| Compound | Space group | Method | Result |
|---|---|---|---|
| ZrTi2Pd8 | C2/m | r2SCAN | L* 78; CIE 1976 a* coordinate 1; color parameter b* 1; CIE 1976 a,b chroma 1 |
| In7Sn3Bi2 | #10 | r2SCAN | formation energy from the elements 0.07 eV per atom |
| Cs2LiAlAs2 | Ibam | r2SCAN+rVV10 | formation energy from the elements -0.80 eV per atom |
| SrCu6Ga4 | #187 | r2SCAN | volume-normalized absorption cross section of a small nanosphere in water (400–700 nm) 22 μm²/μm³; volume-normalized absorption cross section of a small nanosphere in water (700–1350 nm) 2.9 μm²/μm³ |
| LiSb4F13 | #82 | r2SCAN | splitting of the top two valence bands 0.09 eV |
| B8O | #12 | r2SCAN | B 2p orbital occupancy per atom 2.1; DOS-weighted average of E − E_VBM over occupied B 2p states -4.47 eV; O 2p orbital occupancy per atom 4.5; DOS-weighted average of E − E_VBM over occupied O 2p states -7.24 eV |
| Sc6C2NS2 | C2/m | r2SCAN | elastic constant C46 9.4 GPa |
| double perovskite Ba2DySbO6 | - | r2SCAN | average QTAIM charge of Ba 1.59 e; average QTAIM charge of Dy 2.17 e; average QTAIM charge of Sb 3.05 e; average QTAIM charge of O -1.40 e |
| Y8GeTe3S3 | #166 | r2SCAN+rVV10 | density of electronic states at εF 0.40 per eV per atom |
| Sr2YGaTe5 | #36 | r2SCAN+rVV10 | Y 4d orbital occupancy per atom 1.8; Ga 4s orbital occupancy per atom 1.2; DOS-weighted average of E − E_VBM over occupied Ga 4s states -6.92 eV; Ga 4p orbital occupancy per atom 1.9; Te 5s orbital occupancy per atom 1.8; DOS-weighted average of E − E_VBM over occupied Te 5s states -10.41 eV |
| Fe(NH3)3F3 | #14 | r2SCAN+U+rVV10 | dNN(N–H) 1.02 angstrom; dNN(H–F) 1.80 angstrom; dNN(Fe–F) 1.93 angstrom |
| Ca4Cu | #12 | r2SCAN | absorptive part of the interband relative permittivity at 0.5 eV 89; absorptive part of the interband relative permittivity at 0.75 eV 44; absorptive part of the interband relative permittivity at 1 eV 24; absorptive part of the interband relative permittivity at 1.25 eV 12; absorptive part of the interband relative permittivity at 1.5 eV 7.5; absorptive part of the interband relative permittivity at 2 eV 3.8 |